First-principles data

PET-OMAD-S (machine-learned potential) predicts that ZrTaMo₂ (space group Fm3̄m, #225) has a B0 of 173 GPa.